compound; system; method; remark; bond length Cl-B [Å]; height above the adsorbate-free surface's top heavy atom [Å]
OH- and H-passivated Ge(100)-2×1 (one of each per dimer, OH lining one side of the row and H the other); "Cl atom (in BCl2; bonded to B; one of 2 alike) of reacted BCl3 (split into BCl2HO (with OH from the slab, with no bond to the surface) and Cl (on Ge)), 0.78 nm⁻² coverage"; r2SCAN+rVV10; other products may be lower; 1.77; 2.9